Simulation summary

Measurements on unstrained PtNi3 (Cu3Au type, Pm-3m) find a saturation moment per atom of 0.415 μB (0 K, ordered state). Within optB86b-vdW+SOC, L12 PtNi3 [Pm-3m] (+3.6% shear strain between [110] and [001]) is found to have a magnetic moment of 0.53 μB/atom.
Within HSE06 hybrid DFT, trigonal InMnVF<sub>6</sub> [#163] is found to have a magnetic moment of 0.78 μB/atom.